Computed values

1. orthorhombic perovskite BiInO₃ (No. 33), +2.4% equibiaxial strain in (001), other strain components zero: HSE computed smallest direct gap 4.134 eV
2. Tl2SCl6 (Immm): HISS lowest optical-branch frequency at the BZ center (negative for an imaginary mode) 27.68 cm⁻¹